DFT results

## the gas-phase oxidative addition Rh(EtCp) + H2O → RhH(EtCp)(OH)
ωB97M-V//ωB97X-D3(BJ) results
remark: this method missed its lab check on transition metals' reaction enthalpies
reaction enthalpy at 298 K: -99.2 kJ/mol
Gibbs energy of reaction at 100 °C and 1 bar: -36.3 kJ/mol
Gibbs energy of reaction at 200 °C and 1 bar: -19.2 kJ/mol
Gibbs energy of reaction at 300 °C and 1 bar: -2.2 kJ/mol
Gibbs energy of reaction at 400 °C and 1 bar: 14.7 kJ/mol

## vapor-phase reaction CpNi(allyl) + SiCl(CH3)3 ⟶ CpNiCl + Si(CH2CHCH2)(CH3)3
r2SCAN-D4//ωB97X-D3(BJ) results
remark: not checked against measurements
reaction enthalpy at 298 K: 75.0 kJ/mol

## the gas-phase oxidative addition Pt(PF3)3 + CH3CH2I → Pt(C2H5)I(PF3)3
PW6B95-D3(BJ)//ωB97X-D3(BJ) results
remark: the same calculation in ωB97M-V missed its lab check on transition metals' reaction enthalpies; the path may end in a higher isomer of the product
reaction enthalpy at 298 K: -40.9 kJ/mol

## gas-phase reaction In(CH3O)2(CH3) + CH3OH → In(CH3O)3 + CH4
r2SCAN-D4//ωB97X-D3(BJ) results
reaction enthalpy at 298 K: -30.1 kJ/mol